formula, case, method, remark, ⁷¹Ga C_Q [MHz]
amorphous InGaZnO4 cooled from the melt at 270 K/ps, "Ga atom (bonded to 4 O; 3.49 Å from the defect) at interstitial H (charge -1; as a hydroxyl; nearest metals Zn at 2.6 Å, In at 2.6 Å, In at 2.7 Å, Ga at 3.0 Å and In at 3.4 Å)", HSE06 on r2SCAN geometries, "such values missed their lab check; a learned potential made the glass; metals trap two of the electrons, and in HSE06 such forms are almost never as stable as charge +1", 20.5